a mean-field microkinetic model on r2SCAN+rVV10//rev-vdW-DF2 (worse than guessing on published processes) predicts that thermal ALD of Cu on Cu(111) from Cu(hfac)(cod), then CH3CH(CH3)OH (doses: 10 Pa for 2 s then 100 Pa for 10 s, with 5 s purges, cod: 1,5-cyclooctadiene, hfac: hexafluoroacetylacetonate) (remark: this model missed its lab check; the precursor already loosens a ligand as it lands; the model has no sink for the precursor's carbon, so any that stays limits growth; no growth of Cu, with solid C favoured; that may be false, as this functional puts deposition too far uphill) has a net Cu GPC at 200 °C of 0.15 atoms/nm².